We ran HSE06 hybrid DFT on substitutional Ni on the Nb site in ferroelectric LN and found that its d_min(Ni–O), q = -5 is 2.01 Å and its off-centre displacement of the Ni atom at charge -5 is 0.12 Å.

We ran r2SCAN+rVV10 on the band of the Hf-O stretch of O bonded to Hf and Zn (mixed with the motion of the slab's own bonds; one mode per cell) at the reacting site after the step Zn-O-H* + Hf(NMe2)4 → Zn-O-Hf(NMe2)3* + HNMe2 (earlier: ZnMe2 binds at O-H and loses Me as CH4, then H2O replaces the grafted group's Me with OH, releasing CH4) on α-cristobalite SiO2(101) with 4.9 single silanols per nm² (1.6 nm² cell) (remark: not checked against measurements; the product may have lower forms; less sure, as it couples to atoms that were held) and found that its infrared intensity per cell for polarization perpendicular to the surface is 180 km/mol.

We ran HSE06 hybrid DFT on the O-decorated V_N near the interface between Si₃N₄ and the polar Al₀.₂₅Ga₀.₇₅N surfaces (in Al₀.₂₅Ga₀.₇₅N, 3.9 Å from the metal-polar Al₀.₂₅Ga₀.₇₅N(0001)/Si₃N₄ interface (no. 1)) (remark: one site in one model; not checked against measurements) and found that its passivation energy referenced to molecular O₂ (negative = exothermic, EF at mid-gap of Al₀.₂₅Ga₀.₇₅N) is -5.08 eV and its passivation reaction energy (negative if exothermic) from H2O, releasing H2 (Fermi level at mid-gap of Al0.25Ga0.75N) is -2.47 eV.

We ran rev-vdW-DF2 on an ordered monolayer of the phosphonic acid C6H7O3P (R-PO(OH)2 → RPO3* + H2, R = phenyl) on bare (111)-oriented gold surface (surface density 3.43 molecules per nm², 1 in each cell) (remark: without the herringbone reconstruction) and found that its avg. no. of bonds to substrate is 3 per molecule and its mean molecule–substrate oxygen–gold bond distance is 2.16 Å.